Calculations on a (110)-cut slab of ordered Mg₀.₈Zn₀.₂Ag (about 9 Å thick) with PBEsol yield an a of 4.620 angstrom, a unit cell dimension b of 16.06 angstrom, a mean nearest-neighbor separation of 2.770 angstrom and a thickness t measured between outermost atomic centres of 7.210 angstrom. Calculations on SnS₂ [R-3m, No. 166] with r²SCAN+rVV10 yield an a of 3.663 angstrom and a lattice parameter c of 53.67 angstrom. As measured, SnS2 (R-3m) has a = 3.64, c = 53 Å (rhombohedral R-3m). With r2SCAN, we obtain for Cu₈ZrMg₃ [P3m1, No. 156] an a of 4.944 angstrom and a lattice parameter c of 8.032 angstrom. With r2SCAN, we obtain for InAgSe₂ [R-3m, No. 166] an a of 3.964 angstrom and a lattice parameter c of 19.90 angstrom. As measured, InAgSe2 (R-3m) has a = 3.947, c = 19.884 Å (α-NaFeO2 type, 300 K, metastable high-pressure phase at 1 bar).